Calculated properties

## gas-phase reaction TiCp2Br2 → TiCp2Br + Br
a collision-limit estimate on ωB97M(2)//PBE0-D3(BJ) results
remark: not checked against measurements
log10(k∞,max/s⁻¹) at 200 °C: -12.0
log10(k∞,max/s⁻¹) at 300 °C: -6.9
log10(k∞,max/s⁻¹) at 400 °C: -3.3

## gas-phase reaction WCl3(NH2)3 → WCl3(NH2)2 + NH2
a collision-limit estimate on CCSD(T)//PBE0-D3(BJ) results
remark: not checked against measurements
log10(k∞,max/s⁻¹) at 200 °C: -5.2
log10(k∞,max/s⁻¹) at 300 °C: -1.0
log10(k∞,max/s⁻¹) at 400 °C: 1.9

## gas-phase reaction VCp2 → VCp + Cp
a collision-limit estimate on CCSD(T)//PBE0-D3(BJ) results
remark: not checked against measurements
log10(k∞,max/s⁻¹) at 200 °C: -35.4
log10(k∞,max/s⁻¹) at 300 °C: -25.7
log10(k∞,max/s⁻¹) at 400 °C: -18.8

## gas-phase reaction [Ag(NEtMe)]2 → 2 Ag(NEtMe)
a collision-limit estimate on PBE0-D3(BJ) results
remark: not checked against measurements
log10(k∞,max/s⁻¹) at 200 °C: -1.1
log10(k∞,max/s⁻¹) at 300 °C: 2.6
log10(k∞,max/s⁻¹) at 400 °C: 5.3

## gas-phase reaction NbCl4Br → NbCl4 + Br
a collision-limit estimate on ωB97M(2)//PBE0-D3(BJ) results
remark: not checked against measurements
log10(k∞,max/s⁻¹) at 200 °C: -7.2
log10(k∞,max/s⁻¹) at 300 °C: -3.1
log10(k∞,max/s⁻¹) at 400 °C: -0.1

## gas-phase reaction W(NtBu)2I2 → W(NtBu)2I + I
a collision-limit estimate on PBE0-D3(BJ) results
remark: not checked against measurements
log10(k∞,max/s⁻¹) at 200 °C: -17.1
log10(k∞,max/s⁻¹) at 300 °C: -11.0
log10(k∞,max/s⁻¹) at 400 °C: -6.7

## gas-phase reaction MoBr5 → MoBr4 + Br
a collision-limit estimate on CCSD(T)//PBE0-D3(BJ) results
remark: not checked against measurements
log10(k∞,max/s⁻¹) at 200 °C: 2.5
log10(k∞,max/s⁻¹) at 300 °C: 4.8
log10(k∞,max/s⁻¹) at 400 °C: 6.4

## gas-phase reaction Co(nacnac)3 → Co(nacnac)2 + nacnac, nacnac: N,N'-dimethyl-2,4-pentanediiminato
a collision-limit estimate on ωB97M-V//PBE0-D3(BJ) results
remark: not checked against measurements; the functionals disagree widely
log10(k∞,max/s⁻¹) at 200 °C: 10.5
log10(k∞,max/s⁻¹) at 300 °C: 12.9

## gas-phase reaction AsCl2(OEt) → AsCl2 + OEt
a collision-limit estimate on ωB97M-V//PBE0-D3(BJ) results
remark: not checked against measurements
log10(k∞,max/s⁻¹) at 200 °C: -13.7
log10(k∞,max/s⁻¹) at 300 °C: -7.9
log10(k∞,max/s⁻¹) at 400 °C: -3.8

## gas-phase reaction HfMeCl3 → HfCl3 + Me
a collision-limit estimate on r2SCAN-D4//PBE0-D3(BJ) results
remark: not checked against measurements
log10(k∞,max/s⁻¹) at 200 °C: -16.1
log10(k∞,max/s⁻¹) at 300 °C: -10.2
log10(k∞,max/s⁻¹) at 400 °C: -6.1

## the gas-phase reaction GaEt3 → GaEt2 + Et
a collision-limit estimate on r2SCAN-D4//PBE0-D3(BJ) results
remark: not checked against measurements
log10(k∞,max/s⁻¹) at 200 °C: -9.3
log10(k∞,max/s⁻¹) at 300 °C: -4.2
log10(k∞,max/s⁻¹) at 400 °C: -0.6

## gas-phase reaction BCl(NH2)2 → B(NH2)2 + Cl
a collision-limit estimate on r2SCAN-D4//PBE0-D3(BJ) results
remark: not checked against measurements
log10(k∞,max/s⁻¹) at 200 °C: -38.4
log10(k∞,max/s⁻¹) at 300 °C: -28.7
log10(k∞,max/s⁻¹) at 400 °C: -21.9

## the gas-phase reaction [InH2(NEtMe)]2 → 2 InH2(NEtMe)
a collision-limit estimate on ωB97M(2)//PBE0-D3(BJ) results
remark: not checked against measurements
log10(k∞,max/s⁻¹) at 200 °C: -2.8
log10(k∞,max/s⁻¹) at 300 °C: 1.2
log10(k∞,max/s⁻¹) at 400 °C: 3.9

## the gas-phase reaction SnCl → Sn + Cl
a collision-limit estimate on ωB97M(2)//PBE0-D3(BJ) results
remark: not checked against measurements; spin-orbit coupling is treated only roughly
log10(k∞,max/s⁻¹) at 200 °C: -25.8
log10(k∞,max/s⁻¹) at 300 °C: -18.8
log10(k∞,max/s⁻¹) at 400 °C: -13.9

## the gas-phase reaction RuF4 → RuF3 + F
a collision-limit estimate on CCSD(T)//PBE0-D3(BJ) results
remark: not checked against measurements
log10(k∞,max/s⁻¹) at 200 °C: -20.0
log10(k∞,max/s⁻¹) at 300 °C: -13.4
log10(k∞,max/s⁻¹) at 400 °C: -8.9

## gas-phase reaction [GaH2(SH)]2 → 2 GaH2(SH)
a collision-limit estimate on CCSD(T)//PBE0-D3(BJ) results
remark: not checked against measurements
log10(k∞,max/s⁻¹) at 200 °C: 5.4
log10(k∞,max/s⁻¹) at 300 °C: 7.8
log10(k∞,max/s⁻¹) at 400 °C: 9.4

## gas-phase reaction WFCl5 → WFCl4 + Cl
a collision-limit estimate on PBE0-D3(BJ) results
remark: not checked against measurements
log10(k∞,max/s⁻¹) at 200 °C: -6.8
log10(k∞,max/s⁻¹) at 300 °C: -2.6
log10(k∞,max/s⁻¹) at 400 °C: 0.4

## gas-phase reaction TaCl4(acac) → TaCl3(acac) + Cl, acac: acetylacetonato
a collision-limit estimate on PBE0-D3(BJ) results
remark: not checked against measurements
log10(k∞,max/s⁻¹) at 200 °C: -22.0
log10(k∞,max/s⁻¹) at 300 °C: -15.1
log10(k∞,max/s⁻¹) at 400 °C: -10.3

## the gas-phase reaction SiEt4 → SiEt3 + Et
a collision-limit estimate on r2SCAN-D4//PBE0-D3(BJ) results
remark: not checked against measurements
log10(k∞,max/s⁻¹) at 200 °C: -15.9
log10(k∞,max/s⁻¹) at 300 °C: -9.5
log10(k∞,max/s⁻¹) at 400 °C: -5.0

## gas-phase reaction W(CO)5(NCMe) → W(CO)4(NCMe) + CO, NCMe: acetonitrile
a collision-limit estimate on CCSD(T)//PBE0-D3(BJ) results
remark: not checked against measurements
log10(k∞,max/s⁻¹) at 200 °C: 0.6
log10(k∞,max/s⁻¹) at 300 °C: 3.9
log10(k∞,max/s⁻¹) at 400 °C: 6.2

## the gas-phase reaction GeMe3 → GeMe2 + Me
a collision-limit estimate on r2SCAN-D4//PBE0-D3(BJ) results
remark: not checked against measurements; a structure keeps a stray imaginary mode
log10(k∞,max/s⁻¹) at 200 °C: -4.7
log10(k∞,max/s⁻¹) at 300 °C: -0.8
log10(k∞,max/s⁻¹) at 400 °C: 1.9

## gas-phase reaction Ag(NEtMe) → Ag + NEtMe
a collision-limit estimate on CCSD(T)//PBE0-D3(BJ) results
remark: not checked against measurements
log10(k∞,max/s⁻¹) at 200 °C: 1.9
log10(k∞,max/s⁻¹) at 300 °C: 4.4
log10(k∞,max/s⁻¹) at 400 °C: 6.1

## gas-phase reaction WCl(NH2)5 → WCl(NH2)4 + NH2
a collision-limit estimate on ωB97M(2)//PBE0-D3(BJ) results
remark: not checked against measurements
log10(k∞,max/s⁻¹) at 200 °C: -3.3
log10(k∞,max/s⁻¹) at 300 °C: 0.7
log10(k∞,max/s⁻¹) at 400 °C: 3.4

## the gas-phase reaction RuCl2 → RuCl + Cl
a collision-limit estimate on r2SCAN-D4//PBE0-D3(BJ) results
remark: not checked against measurements; spin-orbit coupling is treated only roughly
log10(k∞,max/s⁻¹) at 200 °C: -30.2
log10(k∞,max/s⁻¹) at 300 °C: -22.0
log10(k∞,max/s⁻¹) at 400 °C: -16.3

## gas-phase reaction GeMeCl3 → GeMeCl2 + Cl
a collision-limit estimate on CCSD(T)//PBE0-D3(BJ) results
remark: not checked against measurements
log10(k∞,max/s⁻¹) at 200 °C: -25.7
log10(k∞,max/s⁻¹) at 300 °C: -18.1
log10(k∞,max/s⁻¹) at 400 °C: -12.9

## gas-phase reaction CdMe2 → CdMe + Me
a collision-limit estimate on PBE0-D3(BJ) results
remark: not checked against measurements
log10(k∞,max/s⁻¹) at 200 °C: -9.9
log10(k∞,max/s⁻¹) at 300 °C: -5.0
log10(k∞,max/s⁻¹) at 400 °C: -1.6

## the gas-phase reaction GaCl3(AsH3) → GaCl3 + AsH3
a collision-limit estimate on ωB97M(2)//PBE0-D3(BJ) results
remark: not checked against measurements
log10(k∞,max/s⁻¹) at 200 °C: 11.2
log10(k∞,max/s⁻¹) at 300 °C: 12.2
log10(k∞,max/s⁻¹) at 400 °C: 12.9

## the gas-phase reaction AsMe2Et → AsMe2 + Et
a collision-limit estimate on r2SCAN-D4//PBE0-D3(BJ) results
remark: not checked against measurements
log10(k∞,max/s⁻¹) at 200 °C: -6.4
log10(k∞,max/s⁻¹) at 300 °C: -1.9
log10(k∞,max/s⁻¹) at 400 °C: 1.3

## the gas-phase reaction COF2 → COF + F
a collision-limit estimate on CCSD(T)//PBE0-D3(BJ) results
remark: not checked against measurements
log10(k∞,max/s⁻¹) at 200 °C: -37.7
log10(k∞,max/s⁻¹) at 300 °C: -28.0
log10(k∞,max/s⁻¹) at 400 °C: -21.2

## gas-phase reaction ZrFCl3 → ZrCl3 + F
a collision-limit estimate on CCSD(T)//PBE0-D3(BJ) results
remark: not checked against measurements
log10(k∞,max/s⁻¹) at 200 °C: -52.3
log10(k∞,max/s⁻¹) at 300 °C: -40.2
log10(k∞,max/s⁻¹) at 400 °C: -31.8

## the gas-phase reaction [Al(vinyl)Cl2]2 → 2 Al(vinyl)Cl2
a collision-limit estimate on PBE0-D3(BJ) results
remark: not checked against measurements
log10(k∞,max/s⁻¹) at 200 °C: 5.6
log10(k∞,max/s⁻¹) at 300 °C: 8.1
log10(k∞,max/s⁻¹) at 400 °C: 9.8

## the gas-phase reaction GeH3(OiPr) → GeH2(OiPr) + H
a collision-limit estimate on CCSD(T)//PBE0-D3(BJ) results
remark: not checked against measurements
log10(k∞,max/s⁻¹) at 200 °C: -21.8
log10(k∞,max/s⁻¹) at 300 °C: -15.1
log10(k∞,max/s⁻¹) at 400 °C: -10.3